rhombohedral Cs1 Ge2 I6 In1 (space group R3)
functional: r²SCAN+rVV10
density: 4.63 g/cm³
energy above competing phases: 101 meV/atom
cohesive energy: 2.63 eV/atom